DFT results

Calculations on warwickite-type MgGaO(BO3) with derived from AMSET without the carriers' screening of phonons (r2SCAN's bands fitted to HSE06's, with spin-orbit coupling), and from the phonons' Boltzmann equation (r2SCAN) yield a dimensionless figure of merit at 900 K, optimised over electron concentration, with the phonon thermal conductivity scaled from 300 K of 0.061.
With derived from AMSET without the carriers' screening of phonons (r2SCAN's bands fitted to HSE06's, with spin-orbit coupling), and from the phonons' Boltzmann equation (r2SCAN), we obtain for ordered Sn0.875Si0.125O2 (Immm) a dimensionless figure of merit at 900 K, optimised over electron concentration, with the phonon thermal conductivity scaled from 300 K of 0.0398.
With derived from AMSET without the carriers' screening of phonons (r2SCAN's bands fitted to HSE06's, with spin-orbit coupling), and from the phonons' Boltzmann equation (r2SCAN+rVV10), we obtain for ordered Mg0.2Zn0.8Se (I-4) (temperature: 300) a dimensionless figure of merit at 900 K, optimised over electron concentration, with the phonon thermal conductivity scaled from 300 K of 0.108.
Calculations on lutetium tellurate (P4_2/mnm) with derived from AMSET without the carriers' screening of phonons (r2SCAN's bands fitted to HSE06's, with spin-orbit coupling), and from the phonons' Boltzmann equation (r2SCAN) yield a dimensionless figure of merit at 900 K, optimised over electron concentration, with the phonon thermal conductivity scaled from 300 K of 0.0447.